Calculated properties

| Compound | System | Functional | Remark | E_seg vs. slab center (negative favors segregation) [eV per La] |
|---|---|---|---|---|
| m-ZrO₂ (-111) slab in vacuum (P21/c, 6 cation layers) | 2 H₂O on each face, 2 La_Zr + 1 V_O per 44 Å² cell, dopants in the subsurface cation layer | PBEsol on r2SCAN+rVV10 geometries | the same calculation in r2SCAN+rVV10 missed its lab check | -0.237 |